- monoclinic C6H12ClNO2 [P2_1]: r2SCAN+rVV10 electron effective mass 11.00 m0
- orthorhombic Tl2InI3 [Immm]: r2SCAN+rVV10 electron effective mass 0.31 m0
- monoclinic C4H8N12O6 [P2_1/c]: r2SCAN+rVV10 electron effective mass 4.60 m0
- pseudowollastonite-type strontium germanate: r²SCAN electron effective mass 0.46 m0